DFT-r2SCAN gives a vanadium-for-Zn substitution in ordered ZnSe₀.₂₅S₀.₇₅ (P4̄3m) (alloy with ordered site occupancies) a vanadium Bader net charge at a total defect charge of +1 of 1.52 e and a vanadium Bader net charge at a total defect charge of 0 of 1.30 e.